Simulation summary

Cl6 Cu3 Li2 Na1 (P31m) was studied in PET-OMat-S+D3(BJ) (machine-learned potential), where its incompressibility equals 39 GPa.
Within HSE06@PBE, a freestanding sheet of In2 Se1 Te1 is found to have a calculated band gap of 1.69 eV.
Within MACE-MPA-0 (machine-learned potential), Al1 As1 Ga1 N1 (P3m1) is found to have a volume per atom of 16.7 A^3/atom.
A neutral Ag vacancy in AgHf2Sb3 (P-4m2) (24-atom cell) was studied in GGA-PBEsol, where its mean radial shift ⟨Δr⟩ of the defect's first neighbours (negative if inward) equals -0.052 Å and its maximum host-atom displacement Δr_max equals 0.092 Å.
A sheet of VSn2S6 (C2/m) (1 layer) was studied in GGA-PBE, where its work function φ equals 5.94 eV.
Within GGA-PBEsol, a freestanding sheet of Hg6 O7 Si2 is found to have an IP of 5.71 eV.
A neutral Ga-site vacancy in Ag1 Ga2 Hf1 (P4/mmm) (32-atom supercell, elemental reference states) was studied in GGA-PBE, where its formation enthalpy equals 1.67 eV.
Al6 As2 N3 P1 (P31m) was studied in DFT-LDA, where its calculated band gap equals 0.00 eV.